First-principles data

According to rev-vdW-DF2, one iridium atom incorporated on the aluminum sublattice of NiAl at 4.2 Å below the Al/Ni-terminated (110) face (remark: this method missed its lab check on pure metals) has a substitution energy (Ir taken from solid Ir, Al returned to solid Al) of 1.36 eV.
At the RPBE on rescaled rev-vdW-DF2 geometries level, Ru(0001) with one Ru atom 2.1 Å below the surface replaced by F (remark: the same calculation in rev-vdW-DF2 missed its lab check on pure metals) shows a substitution energy (F taken from gaseous HF minus ½ H2, Ru returned to solid Ru) of 4.65 eV and a segregation energy (from the like site 4.2 Å deep, negative if this site is favored) of 0.07 eV.